Computed values

Calculations on Hf2Zn (I4/mmm, No. 139) with DFT (LDA) yield a mean density of states in a window of roughly ±0.2 eV centred on E_F of 0.812 states/eV per atom and a mean Fermi velocity ⟨v_F⟩ of 3.811 10⁵ m/s. With hybrid DFT (HSE06), we obtain for Mg4CuGa (I422) (+3% biaxial strain in the (100) plane, other dimensions held) a mean density of states in a window of roughly ±0.2 eV centred on E_F of 0.319 states/eV per atom, an elastic strain energy of 10.74 meV per atom and a direction-averaged in-plane stress σ_ip (positive for tension) of 2.762 GPa. Calculations on WAlO4 (Cmmm, No. 65) (+3.6% (010) biaxial strain) with DFT (r2SCAN) yield a mean density of states in a window of roughly ±0.2 eV centred on E_F of 0.165 states/eV per atom, an elastic strain energy of 44.11 meV per atom and a direction-averaged in-plane stress σ_ip (positive for tension) of 18.32 GPa. Calculations on Cu3AsSe4 (P-43m, No. 215) (pressure: 0.5 GPa) with hybrid DFT (HSE06) yield a mean density of states in a window of roughly ±0.2 eV centred on E_F of 0.148 states/eV per atom. Calculations on Au3InSb2 (I4/mmm, No. 139) with DFT (PBEsol) yield a mean density of states in a window of roughly ±0.2 eV centred on E_F of 0.424 states/eV per atom. With DFT (r2SCAN), we obtain for VC2 (P6/mmm, No. 191) (at the lattice parameters of VB2) a mean density of states in a window of roughly ±0.2 eV centred on E_F of 0.726 states/eV per atom, a mean Fermi velocity ⟨v_F⟩ of 4.773 10⁵ m/s, a spin polarisation in the vicinity of the Fermi level of 43.58 % and a maximum local spin moment of 0.835 μ_B. Calculations on VIr (P2_1/m, No. 11) with HSEsol yield a mean density of states in a window of roughly ±0.2 eV centred on E_F of 0.682 states/eV per atom and a mean Fermi velocity ⟨v_F⟩ of 4.356 10⁵ m/s. With DFT (LDA), we obtain for CrMn2Ga (Fm-3m, No. 225) (+1.2% (001) biaxial strain) a mean density of states in a window of roughly ±0.2 eV centred on E_F of 1.084 states/eV per atom, a mean Fermi velocity ⟨v_F⟩ of 2.390 10⁵ m/s, a spin polarisation in the vicinity of the Fermi level of -40.96 % and a maximum local spin moment of 3.175 μ_B.